compound & theory & result \\
\hline
F-43m ZnSe(110) on P-4m2 AlInP2(100) [zincblende (110)] & r2SCAN+rVV10 & work of separation 1.65 J/m²; shortest distance across 2.32 Å; interface dipole -0.147 eV \\
LiF(100) [Fm-3m] deposited on ZnTe(100) [F-43m] & r2SCAN+rVV10 with HSE06 band edges & valence offset (film less substrate) -5.50 eV; conduction offset (film less substrate) 4.31 eV \\
RbCl(100) [Fm-3m]/Si2CN4(100) [Aea2] interface & r2SCAN+rVV10 & work of separation 0.437 J/m²; shortest distance across 2.17 Å; interface dipole -0.949 eV \\
ZnAl2S4(110) [Fd-3m] deposited on K2S3(100) [Cmc2_1] & r2SCAN+rVV10 with HSE06 band edges & valence offset (film less substrate) -1.02 eV; conduction offset (film less substrate) 0.0232 eV \\